Computed values

Formula; Symmetry; System; Theory; Remark; Result; measured
N₄OTi₅; R3̄m, No. 166; -; r²SCAN; -; "density 5.41 g/cm³; energy above competing phases 29 meV/atom; cohesive energy 6.63 eV/atom; states at Fermi level 0.48 per eV per atom"; -
O₉Ti₅; C2/m, No. 12; -; PBEsol; -; "density 4.20 g/cm³; energy above competing phases 24 meV/atom; states at Fermi level 0.28 per eV per atom"; O9Ti5 (triclinic, P-1): density = 4.31 g/cm³ (X-ray density)
B₃CaHO₆; Pna2₁, No. 33; -; G0W0@r²SCAN; -; "calculated least direct gap by G0W0 with spin-orbit coupling 9.04 eV; calculated excess of the least direct gap over the band gap by G0W0 with spin-orbit coupling 0.07 eV"; -
O₃PbPo; Pna2₁, No. 33; -; r²SCAN+rVV10; -; "density 9.32 g/cm³; energy above competing phases 40 meV/atom; cohesive energy 3.98 eV/atom"; -
BeCu₂GeS₄; I4̄, No. 82; -; r²SCAN; -; "shear modulus 45 GPa; Young's modulus 117 GPa"; -
AcAlS₃; Pnma, No. 62; -; r²SCAN; -; "density 5.45 g/cm³; energy above competing phases 52 meV/atom; cohesive energy 5.08 eV/atom"; -
AlB₄Dy; Cmmm, No. 65; -; r²SCAN; -; "density 6.35 g/cm³; energy above competing phases 11 meV/atom; states at Fermi level 0.11 per eV per atom"; -
GaInK₂Sn₄; Cc, No. 9; temperature: 300; Boltzmann equation in r²SCAN; -; "mean lattice thermal conductivity at 300 K by the Boltzmann equation in r2SCAN 1.21 W/(m K); lattice thermal conductivity in its worst direction at 300 K by the Boltzmann equation in r2SCAN 1.11 W/(m K); ratio of the best direction's lattice thermal conductivity to the worst's at 300 K by the Boltzmann equation in r2SCAN 1.20; mean width of the phonons, as a share of their frequency, at 300 K by the Boltzmann equation in r2SCAN 2.80 %; share of the lattice thermal conductivity that is tunnelling between modes at 300 K by the Boltzmann equation in r2SCAN 12.83 %"; -
C₃NbW₂; P6̄m2, No. 187; -; anisotropic Eliashberg theory in r²SCAN; -; superconducting temperature by anisotropic Eliashberg theory in r2SCAN 3.1 K; -
Mg₂O₃Sr; Immm, No. 71; -; r²SCAN0; without LO-TO splitting; highest zone-center phonon frequency 581 cm⁻¹; -
Al₄C₄Ge; P6₃mc, No. 186; -; r²SCAN; -; net magnetic moment 0.00 μB per atom; -
Ca₂GeSnTe₄; Cmmm, No. 65; -; HSE06; -; calculated band gap 0.81 eV; -
Cd2AsI; I-42d; -; r²SCAN+rVV10; -; net magnetic moment 0.00 μB per atom; -
Cd₄Ge₂MgSe₃Te₄; P3m1, No. 156; -; r²SCAN+rVV10; -; "density 5.52 g/cm³; cohesive energy 2.93 eV/atom"; -
KNa₈O₃S₉V₃; Cc, No. 9; temperature: 300; r²SCAN; -; "share of the heat-carrying phonons' scattering that is by four-phonon collisions at 300 K by the Boltzmann equation in r2SCAN 17.7 %; free path beyond which half of the heat is carried at 300 K by the Boltzmann equation in r2SCAN 21.1 nm"; -
O₅Rb₃Re; P2/c, No. 13; -; r²SCAN0; -; volume 21.6 Å³ per atom; -